Computed values

When the initial uptake of tetrakis(tert-butoxo)hafnium after the inhibitor aniline (100 Pa; a full layer wherever it stays) on pristine Cu(111) compared with an amorphous Si3N4 surface carrying 4.3 NH2 and 4.3 NH groups per nm² (10 Pa precursor partial pressure) is calculated with transition-state theory on optB88-vdW//r²SCAN+rVV10 (no better than guessing on published processes) (remark: r2SCAN+rVV10 missed its lab check on sticking probabilities; first steps on ideal surfaces, not a film's selectivity; one patch of a glass that a learned potential made; the slab has a lower form; this approach missed its lab check on selectivity; uptake on Cu(111) is rough), the log10 of the uptake rate on Cu(111) over that on Si3N4 (150 °C) is -0.5.